Calculated properties

| Crystal | System | Functional | Remark | Result |
|---|---|---|---|---|
| amorphous indium gallium zinc oxide with an atomic ratio of In:Ga:Zn = 3:1:2 | In atom (bonded to 6 O at 2.11 to 2.26 Å), non-defective cell, melt-quench realization 7 | LAK on r2SCAN geometries | such values missed their lab check, which had only other elements; a learned potential made the glass | quadrupole coupling constant C_Q of ¹¹⁵In 159 MHz |
| the gas-phase dissociative electron attachment e⁻ + HfCp2Cl → HfCp2⁻ + Cl | - | r2SCAN-D4//ωB97X-D3(BJ) | not checked against measurements | thermodynamic threshold energy at 0 K 5.05 eV |